Computed values

With MS0, we obtain for orthorhombic Ta3B4 (Immm) a calculated band gap Eg of 0.00 eV. Calculations on LaBiS (P4/nmm) (-2.4% biaxial strain in the (001) plane) with HSE06 hybrid DFT yield a calculated band gap Eg of 0.00 eV.